DFT results

crystal  symmetry  functional  result  experiment
Ag4HgGe2S7  Cc, #9  r2SCAN+rVV10  density 5.36 g/cm³; energy above competing phases 4 meV/atom; cohesive energy 3.36 eV/atom  density 5.321 g/cm³ (monoclinic, calculated from X-ray cell)
scheelite-type potassium tetraoxotechnetate(VII)  -  r2SCAN+rVV10  formation energy -1.9 eV per atom  formation enthalpy -1035.1 kJ/mol (298 K)